Computed values

compound & space group & system & method & computed smallest direct gap [eV] \\
\hline
HgB2C8N8 & P-3m1 & fixed ZnB2C8N8 cell & HSE06+D3(BJ) & 6.165 \\
C2H4N2Te2 & P2_1/c & fixed C2H4N2Se2 cell & CAM-B3LYP & 4.220 \\
ordered Ge1.5Si1.5N4 & R3 & ε_biax = +1.5% in the (0001) plane & evGW0@r²SCAN & 4.809 \\
SrCaPt2O6 & C2/m & - & r2SCAN & 1.470 \\